Simulation summary

## an O vacancy near the interface of orthorhombic Hf0.5Zr0.5O2(100) on amorphous SiO2, 3.0 Å into the amorphous SiO2 from interface 1, at a site bonded to 2 Si
r2SCAN results
remark: one site in one model; a metastable level in HSE06; the same calculation in HSE06 missed its lab check
ε(+2/+1) − E_VBM (orthorhombic Hf0.5Zr0.5O2): 1.89 eV
ε(+1/0) − E_VBM (orthorhombic Hf0.5Zr0.5O2): 1.22 eV